crystal; symmetry; experiment; theory; remark; result
Ra6Bi2O11; No. 1; -; hybrid DFT (HSE06); -; calculated VBM–CBM gap 2.5 eV
MnZnAl2; I4/mmm; -; DFT (r2SCAN); -; magnetic moment 0.0 μ_B/atom
Na2NiCoO4; P2/c; -; hybrid DFT (HSE06); -; calculated minimum direct band gap 2.25 eV
SrFeAsO; No. 36; -; DFT (r2SCAN); -; "maximum on-site magnetic moment 3.26 μB; magnetic polarization J 0.00 T; ferromagnetic stabilization energy relative to the lowest competing magnetic order -447 meV per magnetic atom"
Si2S5; I41/acd; -; r2SCAN+rVV10; -; heat of formation -0.6 eV per atom
Tl2NpO6; No. 60; -; DFT (r2SCAN); -; bulk modulus 52 GPa
MnAlF7; No. 14; -; r2SCAN+U; -; "density ρ 3.47 g/cm^3; energy relative to competing phases 12 meV atom⁻¹"
Zr2C; No. 164; -; DFT (r2SCAN); -; heat of formation -0.7 eV per atom
Re3B(10-14) surface; No. 167; -; DFT (r2SCAN); -; specific surface energy 2.5 J/m^2
InGe2; No. 166; -; DFT (r2SCAN); -; average volume per atom 25 A^3/atom
YCoC(103) surface; No. 131; -; DFT-PBEsol; -; specific surface energy 1.9 J/m^2
Cd4GeTe6; Cc; -; HSE06+D3; -; magnetic moment 0.0 μ_B/atom
Mg2NiTi5N8; No. 166; -; DFT (r2SCAN); -; heat of formation -1.5 eV per atom
Ba6Ni3Sc2IrO18; No. 156; -; r2SCAN+U; -; "rigidity modulus 73 GPa; Young modulus 185 GPa"
BaCO3; No. 63; BaCO3 (witherite, Pnma): density = 4.3 g/cm³; DFT (r2SCAN); -; "density ρ 4.61 g/cm^3; energy relative to competing phases 79 meV atom⁻¹; cohesive energy per atom 6.01 eV per atom"
InTi2RuO5; No. 2; -; r2SCAN+U; -; magnetic moment 0.0 μ_B/atom
Cu3AlO6; No. 51; -; DFT (r2SCAN); the magnetic order is undecided; "maximum on-site magnetic moment 0.70 μB; magnetic polarization J 0.17 T; absolute spin polarisation at the Fermi level 32 %; ferromagnetic stabilization energy relative to the lowest competing magnetic order 0.0 meV per magnetic atom"
Ba4Zn3Fe2Si3O16; No. 4; -; DFT (r2SCAN); -; "maximum on-site magnetic moment 3.48 μB; magnetic polarization J 0.00 T; ferromagnetic stabilization energy relative to the lowest competing magnetic order -391 meV per magnetic atom"
MgSnO; No. 123; -; r2SCAN+rVV10; -; average volume per atom 15 A^3/atom
Lu2SiBr2; P-3m1; -; r2SCAN+D4; -; magnetic moment 0.0 μ_B/atom
Cs2K4CdP2Te; No. 166; -; hybrid DFT (HSE06); -; "calculated minimum direct band gap 1.67 eV; calculated Eg (with SOC) 1.61 eV"
GaV2O5; No. 2; -; r2SCAN+U; not an altermagnet; "maximum spin polarization of the current over all directions 0.00 %; maximum altermagnetic spin splitting 0.00 eV; average altermagnetic spin splitting 0.000 eV"
TlFeO(CO3); No. 14; -; r2SCAN+U; -; heat of formation -1.5 eV per atom
Cr4CH2; No. 55; -; DFT (r2SCAN); -; "density ρ 5.98 g/cm^3; energy relative to competing phases 136 meV atom⁻¹; cohesive energy per atom 3.71 eV per atom; Fermi-level density of states 0.33 per eV per atom"